Relaxed structures from a DFT study of the aqueous oxidation of the Ge-Ge bond of Ge(GeH3)(OH)2-GeH3 (a cluster model of germanium) by Br2; 3 further explicit waters, one-step oxidation

They can include metastable forms and fragments. Learned potentials proposed many of the starting structures.

The reactants' complex (2 Br, 3 Ge, 14 H and 5 O atoms, singlet), relaxed in B3LYP-D4 in a continuum of water:
24
pbc="F F F"
O -0.802 2.253 0.732
Ge 0.283 0.892 0.228
O -0.66 0.206 -1.198
Ge 2.333 1.956 -0.592
Ge 0.336 -0.834 1.976
Br 2.902 -1.903 -0.751
Br 4.71 -1.832 0.78
O -2.988 -0.804 -0.222
O 0.854 -1.858 -2.345
O -3.134 1.123 1.726
H -1.638 1.909 1.132
H -0.166 -0.518 -1.644
H 2.598 1.51 -2.041
H 2.157 3.487 -0.551
H 3.527 1.555 0.292
H 1.748 -0.941 2.581
H -0.059 -2.193 1.368
H -0.663 -0.467 3.09
H -3.679 -0.722 -0.896
H -2.16 -0.466 -0.654
H 1.154 -1.717 -3.259
H 0.434 -2.735 -2.351
H -3.906 1.685 1.562
H -3.181 0.414 1.036

The products' complex (2 Br, 3 Ge, 14 H and 5 O atoms, singlet), relaxed in B3LYP-D4 in a continuum of water:
24
pbc="F F F"
O 0.907 0.605 0.012
Ge -0.605 1.354 0.647
O -1.711 -0.043 0.907
Ge -1.461 3.258 -0.637
Ge 2.27 1.397 -0.943
Br -0.097 1.926 2.891
Br -2.29 -1.365 -1.984
O -0.643 -2.123 2.298
O 1.28 -1.86 0.629
O 0.453 -3.051 -1.479
H 1.172 -0.87 0.39
H -1.951 -0.464 0.038
H -0.42 4.374 -0.502
H -2.799 3.629 0.012
H -1.623 2.78 -2.084
H 3.109 2.193 0.066
H 3.012 0.197 -1.538
H 1.597 2.291 -1.992
H 0.574 -2.032 1.358
H -1.138 -1.356 1.913
H 0.974 -2.383 -0.204
H -0.409 -2.604 -1.676
H -0.432 -1.869 3.21
H 0.23 -3.985 -1.332

A reactant or product on its own (1 Br, 2 Ge, 5 H and 2 O atoms, singlet), relaxed in B3LYP-D4 in a continuum of water:
10
pbc="F F F"
O -0.167 -1.423 -1.717
Ge -0.386 0.005 -0.652
O 0.12 1.246 -1.847
Ge 0.702 0.005 1.544
Br -2.753 0.271 -0.412
H -0.335 -2.261 -1.256
H 0.144 2.139 -1.464
H 2.201 -0.21 1.298
H 0.404 1.373 2.169
H 0.07 -1.144 2.339
